Computed values

Task: estimate the WC result for MgZnO₂ in #166 (remark: doubtful: it includes the strain energy of another functional's geometry).
Answer: energy relative to the Fmm2 phase -15.28 meV/atom